DFT results

Calculations on the reaction O-SiH2(NEt2)* + NH3 → O-SiH(NH2)(NEt2)* + H2 (co-reactant's ligand exchange; following O-H* + SiH2(NEt2)2 → O-SiH2(NEt2)* + HNEt2; the grafted Si is bonded to one O of the surface) on hydroxylated α-cristobalite SiO2(101) (single silanols, 4.9 OH/nm²) (cell area 1.63 nm²) with transition-state theory on HSE06-D3(BJ)//r2SCAN+rVV10 (remark: r2SCAN+rVV10 missed its lab check on barriers; a higher saddle may lie on the way) yield a log10 of the rate of crossing the barrier in s⁻¹ (from the gas at 1 Torr, per free site, 100 °C) of -8.2, a log10 of the rate of crossing the barrier in s⁻¹ (from the gas at 1 Torr, per free site, 200 °C) of -6.1, a log10 of the rate of crossing the barrier in s⁻¹ (from the gas at 1 Torr, per free site, 300 °C) of -4.8, a log10 of the rate of crossing the barrier in s⁻¹ (from the gas at 1 Torr, per free site, 400 °C) of -3.8, a log10 of the rate constant of crossing the barrier in s⁻¹ (from the adsorbed state, 100 °C) of -6.1 and a log10 of the rate constant of crossing the barrier in s⁻¹ (from the adsorbed state, 200 °C) of -2.4.